We ran PBE+D3 on HgPI in R3m, rhombohedral (remark: doubtful: it includes the strain energy of another functional's geometry) and found that its formation energy per atom is -0.04 eV per atom. When ordered AgGa$_{0.5}$Al$_{0.5}$O$_2$ in C2/m, monoclinic (lattice fixed to that of Na$_2$GaAlO$_4$) is calculated with rSCAN, the effective mass of electrons is 0.29 mₑ. We ran rev-vdW-DF2 on SnSi5Ge6 in Cm (remark: doubtful) and found that its effective mass of electrons is 0.27 mₑ. We ran optB88-vdW on TiSn3S8 in Cmmm (at 1.5 GPa) and found that its N(E) within ~0.4 eV of E$_F$ is 0.436 states/eV per atom.